Simulation summary

Co5Pt4Ni (Pmmm) was studied in GGA-PBEsol, where its Young's modulus (Hill average) equals 316.1 GPa, its Poisson's ratio (Hill average) equals 0.288, its longitudinal speed of sound in a polycrystal equals 5.226 km/s, its transverse speed of sound in a polycrystal equals 2.852 km/s and its elastic Debye temperature equals 408.3 K. Within GGA-PBEsol, Ca3Ag2In (P4/mmm) is found to have a Young's modulus (Hill average) of 54.94 GPa, an elastic constant C13 of 33.58 GPa, an elastic constant C33 of 58.61 GPa and an elastic constant C44 of 30.16 GPa. Within r2SCAN meta-GGA, Sr2HfFeO6 (Fm-3m) (remark: doubtful: the run may have ended in a false, metastable or unconverged electronic or spin state) is found to have a Young's modulus (Hill average) of 248.4 GPa, an elastic constant C11 of 299.8 GPa and an elastic constant C12 of 37.31 GPa. Within GGA-PBEsol, TiFeSi2 (Fm-3m) (using the MnFeSi2 cell parameters) (remark: doubtful) is found to have a Young's modulus (Hill average) of 73.72 GPa, a transverse speed of sound in a polycrystal of 1.984 km/s and an elastic Debye temperature of 309.1 K.